Computed values

CaPb₂Te₂Se (Immm)
functional: DFT (r2SCAN)
average electron effective mass: 0.22 m₀

CuGa₂PS₂ (I-4m2), uniaxial strain ε = +3% along [001]
functional: DFT (LDA)
average electron effective mass: 0.10 m₀

KAsTi2O6 (Amm2), at 6 GPa
functional: DFT-PBEsol
remark: doubtful
average electron effective mass: 0.98 m₀

BaCa4Te3Se2 (Cm), +1.2% biaxial strain in the (010) plane
functional: DFT (r2SCAN)
remark: doubtful
average electron effective mass: 0.40 m₀

Pb₂MgSe₃ (Immm)
functional: DFT-PBEsol
average electron effective mass: 0.18 m₀

NaScTe₂ (R-3m)
functional: TASK
average electron effective mass: 0.63 m₀

Ag₄CuAuV₂Te₈ (I-4m2)
functional: DFT-PBEsol
remark: doubtful
average electron effective mass: 2.76 m₀

YBiO₂Se (Cmcm)
functional: hybrid DFT (HSE06)
average electron effective mass: 0.56 m₀

Mg₄TiSnO₈ (P-1), (001) plane strained biaxially by -1%
functional: DFT (r2SCAN)
average electron effective mass: 1.21 m₀

C₃₂H₃₀O₈S₂ (P-1), 1 GPa
functional: rev-vdW-DF2
remark: doubtful: the k-points may have missed a band edge, or a crossing of bands
average electron effective mass: 4.06 m₀

CH₈N₄O₄Te (P-1)
functional: rVV10
average electron effective mass: 1.02 m₀

elpasolite K₂LiAlH₆
functional: DFT-PBEsol
average electron effective mass: 0.48 m₀

Zn6SSe2Te3 (Pm)
functional: DFT-PBEsol
average electron effective mass: 0.10 m₀

Ba₂VInAl₂S₈ (P-42m)
functional: r2SCAN+rVV10
remark: doubtful
average electron effective mass: 3.42 m₀

LiLa₂O₃H (Immm), +1.5% shear, axes [100] and [010]
functional: DFT-PBEsol
average electron effective mass: 0.62 m₀

Li₂CaNb₂O₇ (I4/mmm)
functional: TASK
average electron effective mass: 0.47 m₀

AgHgPS4 (I-4)
functional: DFT-PBEsol
average electron effective mass: 0.24 m₀

Cs2MnF2Br4 (I4/mmm)
functional: WC
average electron effective mass: 0.83 m₀

C₁₀H₁₈Br₂N₄S₂Sn (P-1), uniaxial strain ε = -2.4% along [010]
functional: rVV10
remark: doubtful: the cells may differ in a second way, such as a distortion that only some of them made, so their differences needn't come from the stated change
average electron effective mass: 2.60 m₀

C₂₀H₁₆Br₂ (P-1), 4.5 GPa
functional: HSE06+D3
average electron effective mass: 1.15 m₀

MgCd₄Zn₃S₈ (P3m1), uniaxial strain ε = +0.8% along [0001]
functional: DFT-PBEsol
average electron effective mass: 0.15 m₀

C6H6In2F2O4 (P-1), at 1 GPa
functional: DFT (LDA)
average electron effective mass: 0.91 m₀

K₂LaNb₅O₁₅ (P4/mbm), (001) plane strained biaxially by -3.6%
functional: hybrid DFT (HSE06)
average electron effective mass: 0.71 m₀

Sc₃In₃HfSe₈ (R-3m)
functional: BEEF-vdW
average electron effective mass: 0.59 m₀